First-principles data

Formula, Symmetry, Case, Functional, Remark, Result
BaP2O6, P-31m, on the lattice of RaP2O6, PBEsol, without LO-TO splitting, highest Γ-point phonon frequency 886 cm⁻¹
tetragonal Zr₄PdAu, P4/mmm, -, HSE06, -, density of electronic states g(E) within roughly 0.2 eV on either side of the Fermi level 0.457 states/eV per atom
orthorhombic Sr₂AgMg, Amm2, -, PET-OMAD-S (machine-learned potential), without LO-TO splitting, highest Γ-point phonon frequency 206 cm⁻¹
Ni3Ga2Ge, P-3m1, -, r2SCAN, doubtful, c-axis Drude plasma frequency 5.794 eV